Simulation summary

## Li2Ge4O9 (Pca2_1)
r2SCAN shifted to the HSE06 gap results
refractive index na at 589 nm: 1.74
refractive index along the b axis at 589 nm: 1.74
refractive index n in the crystallographic c direction at λ = 589 nm: 1.75